When a single gas-phase pair of neutral Ne and P atoms (lowest electronic state found) is calculated with scalar-relativistic r2SCAN, the highest occupied orbital energy (0.8 Å apart) is -3.66 eV, the highest occupied orbital energy (0.9 Å apart) is -3.57 eV, the highest occupied orbital energy (1 Å apart) is -3.58 eV, the highest occupied orbital energy (1.1 Å apart) is -3.66 eV, the highest occupied orbital energy (1.2 Å apart) is -3.78 eV and the highest occupied orbital energy (1.3 Å apart) is -3.91 eV.